According to DFT (r2SCAN), ordered Zr0.25Ti0.75N [Pm-3m] has a density of 5.870 g cm⁻³, a mean distance to the closest neighbouring atom of 2.175 Å, a lattice constant a of 4.349 Å and an average Ti-site bond length (6 nearest neighbors) of 2.175 Å.

According to DFT (LDA), Mo2GaC [P-6m2] has a Fermi-surface average of v_F of 3.596 10⁵ m/s.

At the PET-MAD-S 1.6 (machine-learned potential) level, ThBi [Pm-3m] shows a bulk modulus K of 67 GPa.

According to PBEsol+DMFT, ordered FeSn0.5Si0.5 [P4/mmm] (at the lattice parameters of Fe2GaSi) has a theoretical bandgap energy of 0.0 eV.

According to MS2, Pb2AlTaO6 [P4/mmm] has an optical absorption threshold at 10 per micron of 3.471 eV, a reflectance R at λ = 589 nm of 21.98 %, a n(589 nm) of 2.765, a k at 589 nm of 0.010, a n(193 nm) of 2.144 and a k at 193 nm of 2.123.

At the vdW-DF2 level, Ni3Si4 [C2/m] (remark: doubtful: it includes the strain energy of another functional's geometry) shows a formation energy per atom of 0.0 eV per atom.

At the MACE-MPA-0 (machine-learned potential) level, ordered Si2.5Ge1.5C [R3m] (applied [11-20]–[1-100] shear of +6.75%) shows an energy difference ΔE with respect to the unstrained lattice of 5.602 meV per atom and a τ of 1.595 GPa.

According to DFT (r2SCAN), IrGa [P21/c] has a density of states within about 0.2 eV of the Fermi energy of 0.515 states/eV per atom.

According to MACE-MPA-0 (machine-learned potential), Ru2PtAl3 [Cmmm] has a softest optical mode frequency at q = 0 (negative if unstable) of 113.5 cm^-1.

At the DFT (PBEsol) level, TiCoGe [P63/mmc] shows a density of states within about 0.2 eV of the Fermi energy of 0.822 states/eV per atom and a total energy with respect to the P-62m structure of 53.72 meV per atom.

According to hybrid DFT (HSE06), Ir3AgCu2Al2 [Pmmm] has a Θ_D (elastic) of 365.1 K.

At the DFT (r2SCAN) level, B2Al5P7 [R3m] (pressurized to 8 GPa) shows an orientationally averaged effective hole mass (harmonic average) of 0.399 mₑ.